Formula  Case  Method  Remark  Contrib. of named motion to band [%]
amorphous Si3N4 with surface NH2 (4.3 nm⁻²) and NH (4.3 nm⁻²)  band of the bend of NH bonded to Hf and Si (mixed with the Si-N stretch of NH bonded to Hf and Si; Hf-N stretch of NH bonded to Hf and Si; one mode per cell) at the reacting site after the step N-H* + HfCl4 → N-HfCl3* + HCl, cell area 1.2 nm²  r2SCAN+rVV10  one small patch, and a learned potential made the glass; the product may have lower forms  47
H-terminated Ge(100)-(2×1) (one H per dimer atom)  band of the Hf-N stretch of N bonded to two C and Hf (mixed with the rock of CH3 bonded to C; the higher in wavenumber of 2 such; one mode per cell) at the reacting site after the step Ge-H* + Hf(NEtMe)4 → Ge-Hf(NEtMe)3* + HNEtMe, cell area 1.3 nm²  r2SCAN+rVV10  the product may have lower forms  29
clean (0001) surface of ruthenium  band of the in-plane vibration of H bonded to three Ru (mixed with the bend of CH bonded to two C and Ru; the lower in wavenumber of 2 such; 2 modes per cell) at the reacting site before the step C5H5* + H* → CpH (earlier: CpH dissociates at a bond to H), cell area 1.0 nm²  r2SCAN+rVV10  -  50
clean (111) surface of aluminum  band of the rock of CH3 bonded to N (mixed with the umbrella of CH3 bonded to Si; the highest in wavenumber of 3 such; one mode per cell) at the reacting site after the step SiMe3* → SiMe2* + Me* (earlier: SiMe3(NMe2) dissociates at its bond to NMe2), cell area 1.1 nm²  r2SCAN+rVV10  the product may have lower forms  63
clean (110) surface of molybdenum  band of the torsion of CH3 bonded to C (3 modes per cell) at the reacting site after the step SiH3(NiPr2) → SiH3* + NiPr2*, cell area 1.1 nm²  r2SCAN+rVV10  the product may have lower forms  70
(101) surface of α-cristobalite SiO2 with 4.9 Q³ silanols/nm²  band of the skeletal bend at Al bonded to C and three O (mixed with the rock of CH3 bonded to C; one mode per cell) at the reacting site after the step O-SiMe3* + [AlMe2(OiPr)]2 → O-Al2Me3(OiPr)2* + SiMe4 (earlier: SiMe3(NMe2) binds at O-H and loses NMe2 as HNMe2), cell area 1.6 nm²  r2SCAN+rVV10  the product may have lower forms; less sure, as it couples to atoms that were held  38
hydroxylated α-Al2O3(0001), with 15.3 bridging OH per nm²  band of the rock of CH3 bonded to Si (mixed with the antisymmetric Si-C stretch of CH3 bonded to Si; the 3rd highest in wavenumber of 3 such; one mode per cell) at the reacting site before the step O-SiMe3* + ZnEt2 → O-ZnEt* + SiMe3Et (earlier: SiMe3(NMe2) binds at O-H and loses NMe2 as HNMe2), 1.4 nm² cell  r2SCAN+rVV10  -  60
hydroxylated hexagonal La2O3(0001), with 10.0 OH per nm²  band of the bend of OH bonded to two La (mixed with the bend of OH bonded to three La; one mode per cell) at the reacting site after the step O-H* + HfCl4 → O-HfCl3* + HCl, 1.2 nm² cell  r2SCAN+rVV10  one of several forms of this termination; the product may have lower forms; less sure, as it couples to atoms that were held  53
a-InGaZnO4 surface at a coverage of 6.9 OH/nm²  band of the bend of OH bonded to two Zn (mixed with the bend of OH bonded to Al and In; bend of OH bonded to Ga; the higher in wavenumber of 2 such; one mode per cell) at the reacting site before the step O-AlCl2* + H2O → O-AlCl(OH)* + HCl (earlier: AlCl3 monomer binds at O-H and loses Cl as HCl), cell area 1.2 nm²  r2SCAN+rVV10  one small patch, and a learned potential made the glass  41
bare Rh(111)  band of the skeletal bend at CH bonded to two C and Rh (mixed with the skeletal bend at Rh bonded to two C and 9 Rh; the highest in wavenumber of 3 such; one mode per cell) at the reacting site before the step C5H5* + H* → CpH (earlier: CpH dissociates at a bond to H), 1.0 nm² cell  r2SCAN+rVV10  -  60
hydroxylated m-HfO2(-111) with 2.3 terminal and 2.3 bridging OH groups per nm²  band of the bend of OH bonded to Hf (one mode per cell) at the reacting site before the step O-H* + MoOCl4 → O-MoOCl3* + HCl, cell area 1.3 nm²  r2SCAN+rVV10  other bonds also changed, which the equation doesn't show  79
clean (0001) surface of cobalt  band of the bend of NH bonded to C and two Co (the 3rd highest in wavenumber of 3 such; one mode per cell) at the reacting site after the step aniline → NHPh* + H* (aniline dissociates at a bond to H), cell area 0.8 nm²  r2SCAN+rVV10  the product may have lower forms  76